Calculated properties

Task: estimate the DFT (PBEsol) result for Ti3InN (space group Pm-3m) (at 1.5 GPa).
Answer: atomic volume 14.2 Å^3/atom

Q: What does DFT (PBE) give for MgZnSSe (space group R3m)?
A: The atomic volume is 18.7 Å^3/atom.

Task: estimate the PBE+D3(BJ) result for W3MoS8 (space group P-6m2) (-0.5% uniaxial strain along [1-100]).
Answer: strain-induced change in total energy 0.322 meV atom⁻¹ and uniaxial stress (+ tensile, − compressive) -1.189 GPa

Q: What does PET-MAD-S 1.6 (machine-learned potential) give for MgSnSeTe (space group P4/mmm) (remark: without LO-TO splitting)?
A: The ω_max(Γ) is 173 cm⁻¹.

Task: estimate the MS2 result for SnPbGe2 (space group P-4m2).
Answer: mean density of states in a window of roughly ±0.2 eV centred on EF 0.088 states/eV per atom

Task: estimate the HSE06@PBE result for Ge2SeTe (space group Cm) (Cm order with 50% unlike pairs).
Answer: theoretical Eg 0.80 eV

Q: What does r2SCAN+D3(BJ) give for ZrPtS4 (space group P2/m) (+1.5% biaxial strain in the (100) plane, other dimensions held)?
A: The directional harmonic mean hole mass ⟨1/mh*⟩⁻¹ is 0.699 m_e, the strain-induced change in total energy is 4.384 meV atom⁻¹ and the mean in-plane stress (negative in compression) is 2.319 GPa.

Q: What does DFT (PBEsol) give for MnP-type FeAs (space group Pnma) (-1.5% biaxial strain in the (100) plane)?
A: The total magnetic moment per atom is 0.00 μB per atom.

Task: estimate the DFT-LDA result for corundum V2O3 (space group R-3c).
Answer: total magnetic moment per atom 0.37 μB per atom

Task: estimate the DFT (PBE) result for TaSiC2 (space group P6_3mc).
Answer: atomic volume 12.5 Å^3/atom

Task: estimate the PET-OMat-S (machine-learned potential) result for NbSi5C6 (space group P3m1).
Answer: c44 65.57 GPa

Q: What does DFT (PBEsol) give for RuNiAl2 (space group P4/mmm)?
A: The bulk resistivity × MFP, basal plane is 10.45 10⁻¹⁶ Ω m² and the out-of-plane (c-axis) ρλ product is 17.48 10⁻¹⁶ Ω m².